Simulation summary

The (110) surface of ordered InAs0.5Sb0.5 (space group I-42d, no. 122) (6.7 Å thick film) was studied in DFT-LDA (remark: doubtful: it includes the strain energy of another functional's geometry), where its surface energy equals 0.6 J/m2.
V_Se (q = 0) (next to 1 Ga and 3 Mn) in VGaMn3Se8 (space group R3m, no. 160) (cell size N_atoms = 26) was studied in DFT-LDA, where its density of states within about 0.4 eV of the Fermi level equals 0.530 states/eV per atom, its spin polarisation near the Fermi level equals 55.78 %, its net spin moment of the cell equals 25.61 μB and its largest spin moment on one atom equals 4.027 μB.
The (100) surface of CaRh2GeP (space group I4mm) (8.0 Å film) was studied in GGA-PBEsol, where its calculated band gap equals 0.0 eV.
Within r2SCAN+D4, Mg2Cd4SeTe5 (space group Pmm2) is found to have a calculated widest gap near the Fermi level of 1.614 eV and a calculated gap between filled and empty levels of 1.614 eV.
Within GGA-PBEsol, Ti_Ta (q = 0) (site 2 of 2) in NbTa2TiC4 (space group R3m, no. 160) (cell size N_atoms = 32) is found to have a density of states within about 0.4 eV of the Fermi level of 0.325 states/eV per atom.
Within HISS, the (001) surface of LiYF4 (space group I41/a) (10.7 Å film) is found to have a calculated smallest direct gap of 10.11 eV. As measured, bulk LiYF4 (I41/a) has an optical gap of 10.7 eV (single crystal, reflection spectra).
The (11-20) surface of ordered Rb0.5K2.5As (space group P3m1, no. 156) (14.4 Å thick film) was studied in r2SCAN meta-GGA, where its ionization energy equals 2.2 eV.
V_Ni (q = 0) (site 1 of 2) in G-phase Al16Ni7Ti6 (cell size N_atoms = 29) was studied in HSE06 hybrid DFT, where its density of states within about 0.4 eV of the Fermi level equals 0.336 states/eV per atom.
V_Ta (q = 0) in Ni9Ta2Y (space group R-3m, no. 166) (cell size N_atoms = 36) was studied in optB86b-vdW, where its density of states within about 0.4 eV of the Fermi level equals 1.079 states/eV per atom.
Within PET-OMat-S (machine-learned potential), the (100) surface of CaYZn4 (space group Immm) (6.6 Å film) is found to have a surface energy of 1.0 J/m2.
Si_Ga (12-fold site) in Ga5IrU (space group P4/mmm, no. 123) (on 1 of 20 sublattice sites) was studied in GGA-PBEsol, where its substitution energy equals -0.1 eV.
Within HSE06 hybrid DFT, Cu_Au (q = 0) in InCu3Au4 (space group C2/m, no. 12) (pure-element reservoirs, 32-atom supercell) (remark: doubtful: it includes the strain energy of another functional's geometry) is found to have a defect formation energy of 0.2 eV.